DFT results

We ran PBE0 on orthorhombic Pb<sub>3</sub>S<sub>2</sub>Te [Cmmm] (remark: doubtful: it includes the strain energy of another functional's geometry) and found that its total energy with respect to the I4/mmm-ordered phase is 5.180 meV atom⁻¹.
We ran r2SCAN meta-GGA on orthorhombic Co<sub>2</sub>NiSi<sub>6</sub> [Cmmm] (remark: doubtful: it includes the strain energy of another functional's geometry) and found that its total energy with respect to the I4/mmm-ordered phase is -3.320 meV atom⁻¹.
When orthorhombic PtNi<sub>2</sub> [Cmcm] is calculated with WC (remark: doubtful: it includes the strain energy of another functional's geometry), the total energy with respect to the I4/mmm-ordered phase is -36.45 meV atom⁻¹.
We ran PBEsol+U on ZnCd2F2Br4 [Pmmm] and found that its total energy with respect to the I4/mmm-ordered phase is -16.40 meV atom⁻¹.